{"compound": "aminated m-HfO2(001) with 3.8 bridging NH2/nm² and 3.8 bridging OH/nm²", "system": "F atom (in F2N; bonded to N; F-N 1.39 Å) of reacted NF3 (split into F2N (on N) and F (on Hf)), adsorption density 0.95 nm⁻²", "method": "PBEsol ΔSCF on r2SCAN+rVV10 geometries", "remark": "not checked against measurements; the surface is metastable, as it has a lower form; other products may be lower; less sure, as electrons probably drifted into a level that the hole pulls down", "chemical shift ΔE_b of the fluorine 1s binding energy relative to fluorine bonded to nitrogen in NF3 vapour [eV]": -2.58}
{"compound": "Cl-terminated Si(100)-(2×1) (one Cl per dimer atom)", "system": "F atom (bonded to Si of the surface; one of 3 alike) of reacted ClF3 (split into Cl (on Si) and 3 × F (on Si)), adsorption density 0.85 nm⁻²", "method": "HSE06 ΔSCF on r2SCAN+rVV10 geometries", "remark": "not checked against measurements; other products may be lower", "F 1s core-level shift vs. the mean of the 3 F atoms bonded to Cl in gas-phase ClF3 [eV]": -1.40}